Formula	Space group	System	Method	Remark	Result
gallium-doped Si–35% Ge alloy grown at 500 °C with a dopant concentration of 10^20 cm⁻³	-	-	VASP (PBEsol)	-	log10 p (cm^-3) 20.00; chemical-potential supersaturation 0.0659 eV
triclinic Pb8Zn3F22	P-1, no. 2	element: F, temperature: 800, vacancies: 0	PET-MAD corrected by r2SCAN, by classical dynamics	-	base-10 logarithm of the fluorine tracer diffusion coefficient (or its upper limit) in the pristine crystal at 800 K from molecular dynamics using a DFT-corrected interatomic potential -5.71 cm²/s; log F-ion conductivity (or upper bound) of the defect-free crystal at 800 K -0.42 log₁₀ of S/cm
cubic Ba2CaCrO6	Fm-3m, no. 225	-	r2SCAN+U	-	E_form -2.6 eV/atom
antiperovskite La3InO (1 1 1) surface	Pm-3m, no. 221	-	PBE	-	specific surface energy 0.9 J/m²
CsCe2N3	P-3m1	(0001) surface	r2SCAN+rVV10	-	specific surface energy 0.5 J/m²
orthorhombic LaRe4Si2	Cmmm, no. 65	-	PBE	-	magnetic moment 0.0 Bohr magnetons per atom
DyRhSi	Pnma	(201) surface	r2SCAN	-	vacuum work function 3.6 eV
DyGa2Te2	P-3m1	-	r2SCAN	4f moments left out	magnetic moment 0.0 Bohr magnetons per atom
monoclinic Cd2ZnTeO6	P21/c, no. 14	-	r2SCAN	-	magnetic moment 0.0 Bohr magnetons per atom
Y3Si5/Si junction with La-first stacking and 2/3 of plane 1 occupied by Sn at a doping level of 2.5 × 10²⁰/cm³	-	-	our DFT code (PBE)	-	Schottky barrier height for electrons 0.219 eV; work of separation per unit area 2.72 J/m²; penetration of EF into the bands of the slab 0.00 eV; log10 of the p-type specific contact resistance -8.65 Ω cm²
contact with 3 atomic layers of MgS sandwiched between Ca and GaAs(110)	-	-	our DFT code (r2SCAN)	-	Schottky barrier height for electrons 0.325 eV
cubic GaN, doped with 10^16 cm⁻³ Mg, grown at 1000 °C with anion share 1 and 10^−1 bar of hydrogen, annealed at 615 °C	-	-	VASP (PBEsol with hybrid band edges)	hydrogen from H2 or its compound with the anion, whichever gives it the lower chemical potential	thermal ionisation energy of the acceptor 0.127 eV
tetragonal YNi4Sn2	P42/mnm, no. 136	-	r2SCAN	-	atomic volume 16 Å^3/atom
Ac3Au2Si2	C2/m	(100) surface	r2SCAN	-	vacuum work function 2.4 eV
K2HgCl2F2	I4/mmm	-	rev-vdW-DF2	-	atomic volume 24 Å^3/atom
rhombohedral Pb6BeI14	R3, no. 146	-	rev-vdW-DF2	-	density 5.68 g/cm3; energy relative to competing phases 40 meV per atom
Te in 4 µm of silicon, doped to 6e14 cm⁻³	-	-	PBE plus HSE06's difference at one k-point, with HSE06 band edges	-	E − E_VBM of the first defect level 0.643 eV; last defect level's depth below Ec 0.210 eV
hexagonal TiVN2	P63/mmc, no. 194	-	r2SCAN	-	atomic volume 9 Å^3/atom
orthorhombic Y4MgNi4	Immm, no. 71	-	r2SCAN	-	theoretical VBM–CBM gap 0.0 eV
cubic TlAcTe2	Fm-3m, no. 225	-	r2SCAN+rVV10	-	E_form -1.3 eV/atom
half-Heusler YPtBi	-	-	r2SCAN+rVV10	-	density 11.01 g/cm3; energy relative to competing phases -161 meV per atom; E_coh 5.49 eV/atom; density of states at the Fermi level 0.01 per eV per atom
trigonal CaMg2S3	P-3m1, no. 164	-	evGW0	-	theoretical VBM–CBM gap 4.9 eV
La2OsGe2	Cmcm	-	r2SCAN+rVV10	-	magnetic moment 0.0 Bohr magnetons per atom
B2 PdBe (2 1 1) surface	Pm-3m, no. 221	-	PBE	-	vacuum work function 4.6 eV